| Formula | Space group | Case | measured | Theory | Remark | Result |
|---|---|---|---|---|---|---|
| C₄NbTa₂V | Pmm2, orthorhombic | neutral Nb_{C} center (site 4 of 4), 32-atom cell | - | DFT (PBEsol) | - | near-Fermi-level density of states (DOS, window half-width ≈ 0.4 eV) 0.391 states/eV per atom |
| CdPbTe₂ | Pmn2₁, orthorhombic | - | - | DFT-LDA | - | calculated Eg (direct) 0.893 eV |
| ZnCdS2 | P-4m2 | - | - | r2SCAN meta-GGA | doubtful: it includes the strain energy of another functional's geometry | formation energy referenced to the F-43m phases of CdS and ZnS 18.32 meV/atom |
| eta-Hf₃N₂ | - | - | a = 3.206, c = 23.26 Å (ε, X-ray powder diffraction) | DFT (PBE) | - | cell parameter a 3.223 Å; c-axis lattice parameter 23.37 Å; density 13.35 g/cm³; average nearest-neighbor distance 2.276 Å; shortest interatomic distance d_min 2.263 Å |
| Cu | - | (0001)-cut slab, about 8 Å thick, with Rh for the outermost Cu | - | DFT (PBE) | - | near-Fermi-level density of states (DOS, window half-width ≈ 0.2 eV) 1.010 states/eV per atom |
| CeCo2Si2 | I4/mmm, no. 139 | neutral antisite Co on the Ce sublattice, 25-atom supercell, referenced to the pure elements | - | MACE-MPA-0 (machine-learned potential) | - | formation energy E_f 3.84 eV |
| AlGa₃N₄ | Cm, monoclinic | (010) facet, 7.9 Å film | Al0.25Ga0.75N (alloy, amorphous): optical gap = 4.1 eV (film, from transmission cutoff near 300 nm, UV-visible transmission) | HSE06@PBE | - | calculated electronic band gap 3.22 eV |
| Hf₃SSe₅ | Cm, monoclinic | - | - | PBE+D3(BJ) | - | average volume per atom 23.9 Å3/atom |
| Hf2Zr2C3 | R3m | - | - | DFT (PBEsol) | - | near-Fermi-level density of states (DOS, window half-width ≈ 0.4 eV) 0.369 states/eV per atom |
| GeN₄Si₂ | I-42d, tetragonal | neutral Si_{Ge} center, 28-atom cell | - | DFT (PBEsol) | - | calculated largest energy gap near the Fermi level 3.280 eV; calculated E_LUMO − E_HOMO 3.280 eV |
| CsCl-type RuSi | Pm-3m, cubic | (110) facet, 10.4 Å film | - | DFT (PBE) | - | average nearest-neighbor distance 2.494 Å; slab thickness between the outermost nuclei 8.383 Å; shortest interatomic distance d_min 2.446 Å |
| Ge₃Si₄Sn | Pm-3m, cubic | - | - | DFT (PBE) | - | average volume per atom 19.2 Å3/atom |
| F₆KTiTl | P3m1, trigonal | - | - | DFT (PBE) | - | density 4.527 g/cm³; average nearest-neighbor distance 2.135 Å; cell parameter a 5.942 Å; c-axis lattice parameter 4.863 Å; mean bond length at the K site for 12-fold coordination 3.032 Å; mean bond length at the Tl site for 12-fold coordination 3.034 Å |
| NbSe₈W₃ | Pmm2, orthorhombic | neutral V_{W} center (site 3 of 3), 24-atom cell | - | GFN1-xTB (tight binding) | - | near-Fermi-level density of states (DOS, window half-width ≈ 0.4 eV) 0.455 states/eV per atom |
| δ-AuSn | P6₃/mmc, hexagonal | (11-20) facet, 8.6 Å film | - | LDA (VWN) | - | near-Fermi-level density of states (DOS, window half-width ≈ 0.4 eV) 0.448 states/eV per atom |
| HfN₃Ti₂ | I4/mmm, tetragonal | Pb_{Hf} center, 1 in 5 | - | DFT (PBEsol) | - | near-Fermi-level density of states (DOS, window half-width ≈ 0.4 eV) 0.389 states/eV per atom |
| As₄GaIn₄P | I-4m2, tetragonal | - | - | MACE-MPA-0 (machine-learned potential) | - | formation enthalpy -0.25 eV atom⁻¹ |
| GeSiO4 | Cmmm | - | - | DFT (PBE) | - | calculated largest energy gap near the Fermi level 2.716 eV; calculated E_LUMO − E_HOMO 2.716 eV |
| CLi | Immm, orthorhombic | (100) facet, 7.3 Å film | - | DFT-LDA | - | calculated Eg (direct) 3.545 eV |
| CoNiSi₄ | R-3m, rhombohedral | As_{Si} center (4-fold site), 1 in 16 | - | DFT (PBEsol) | - | cell parameter a 3.791 Å; c-axis lattice parameter 18.61 Å; average distance from the impurity site to the 4 nearest atoms 2.355 Å; relative change in volume per atom 1.698 % |
| Lu₂N₄O₃Si₃ | P-42₁m, tetragonal | (100) facet, 11.4 Å film | - | DFT (PBE) | - | calculated Eg (direct) 1.441 eV |
| MoS₆Se₂W₃ | Cm, monoclinic | 2D slab, 1 layer | - | HSE06@PBE | doubtful | E_vac − E_CBM 3.24 eV |
| HfSnS4 | Imma | (110) surface, 5.1 Å film | - | HSE06@PBE | - | IP 6.62 eV |
| Hf₂S₈TiZr | P2/m, monoclinic | - | - | r2SCAN+D3(BJ) | - | cell parameter a 8.499 Å; lattice parameter b 3.591 Å; c-axis lattice parameter 8.537 Å; density 4.806 g/cm³; average nearest-neighbor distance 2.496 Å; angle β between the conventional lattice vectors a and c 93.60 degrees |
| GaBP2 | P3m1 | (11-20) surface, 5.2 Å film | - | HSE06@PBE | - | calculated electronic band gap 0.72 eV |
| GaIn₂O₆Sc | R3, rhombohedral | neutral V_{Sc} center, 40-atom cell | - | HSE06 hybrid DFT | - | calculated largest energy gap near the Fermi level 2.289 eV; calculated E_LUMO − E_HOMO 0.919 eV; net magnetic moment of the simulation cell (spin only) 3 μB; largest on-site spin moment 0.614 μB |
| RuCo4 | C2/m | (001) surface, 5.3 Å film | - | r2SCAN meta-GGA | - | near-Fermi-level density of states (DOS, window half-width ≈ 0.2 eV) 1.003 states/eV per atom; spin polarization P close to the Fermi level -45.19 %; largest on-site spin moment 2.023 μB |
| O₄TiZr | I-4m2, tetragonal | Ta_{Ti} center, under -1% of biaxial strain in the (001) plane, 1 in 5 | - | DFT-LDA | doubtful | net magnetic moment of the simulation cell (spin only) 0.114 μB; largest on-site spin moment 0.018 μB |
| Co₃Fe | C2/c, monoclinic | (001) facet, 8.1 Å film | - | MACE-MPA-0 (machine-learned potential) | - | surface energy 2.11 J m⁻² |
| GeO₈Zr₃ | Cmmm, orthorhombic | neutral V_{Zr} center (site 1 of 2), 24-atom cell | - | DFT (PBEsol) | - | net magnetic moment of the simulation cell (spin only) 4 μB; largest on-site spin moment 0.836 μB |
| C₂GePb₃ | P3m1, trigonal | - | - | DFT (PBEsol) | - | near-Fermi-level density of states (DOS, window half-width ≈ 0.2 eV) 0.226 states/eV per atom |
| NbSiC2 | P3m1 | - | - | DFT (PBEsol) | - | cell parameter a 3.200 Å; c-axis lattice parameter 16.43 Å |